Computed values

| Compound | Symmetry | Case | Method | Remark | Result |
|---|---|---|---|---|---|
| trigonal V5O6 | #151 | - | r²SCAN | - | volume per atom 10.1 Å³/atom |
| argyrodite Ag8GeS6 | - | (011)-oriented surface | r²SCAN | - | surface energy 0.37 J m-2 |
| tetragonal NiGe2 | #127 | (111)-oriented surface | RPBE | - | Ead of C using RPBE 3.22 eV; CH3 adsorption energy (RPBE) 0.57 eV; E_ads(C) − E_ads(CH3) (RPBE) 2.65 eV |
| PrPtSn | P-62m | (11-21) surface | r²SCAN | - | surface energy 1.03 J m-2 |
| hexagonal Co5Ni | #189 | - | r²SCAN | - | maximum local moment m_max 1.91 μB; Js 1.74 T; Fermi-level spin polarization magnitude 69 %; lowest energy among non-FM spin configurations, referenced to FM 145 meV per magnetic atom |
| monoclinic LaZr5N8 | #11 | - | r²SCAN | the magnetic order is undecided | total magnetic moment per atom 0.06 Bohr magnetons per atom |
| YAlTeS2 | P-3m1 | - | HSE06+D3 | - | total magnetic moment per atom 0.00 Bohr magnetons per atom |
| BaIrF6 | R-3 | (11-20) surface | the study of adsorption in HSE06 (starting from r2SCAN's structures) | - | energy of hydrogen adsorption with the Heyd–Scuseria–Ernzerhof (HSE06) functional -0.93 eV |
| orthorhombic ZrCoSi | #62 | - | PBEsol | - | modulus of rigidity (G) 106 GPa; Young modulus 266 GPa |
| tetragonal NiPd3 | #129 | - | r²SCAN | - | energy above the convex hull of competing phases 27 meV atom⁻¹; DOS at EF 1.06 per eV per atom |
| orthorhombic Rb5Gd2Sc3O10 | #63 | - | r2SCAN+U ΔSCF, scaled to measurement | - | estimated energy of the first Ce³⁺ 4f–5d absorption band 1.97 eV |
| orthorhombic MgCd2BeS4 | #20 | Cl-on-S substitution (ClS) | the study of a defect in HSE06 (with r2SCAN's lattice and size correction) | - | HSE06 acceptor ionisation energy of the defect, measured from the top of the valence band 2.78 eV; deepest defect energy level above the VBM or below the CBM, whichever is closer (DFT-HSE06) 0.54 eV; ionisation energy of the Cl donor (E_CBM − ED) from HSE06 0.54 eV |